At the LDA level, GaBrI2 (P-1) shows a hole mass (harmonic mean over directions) of 0.859 m_e.